First-principles data

Crystal; Symmetry; Functional; Result
SrZrSi2O7; #14; DFT (r2SCAN); "electron effective mass along b 5.6 m_0; electron effective mass at 3° from the c axis 6.1 m_0; electron effective mass at 3° from the normal to the bc plane 35 m_0"
Ba2CrNbO6; #194; r2SCAN+U; electron effective mass in the ab plane 1.0 m_0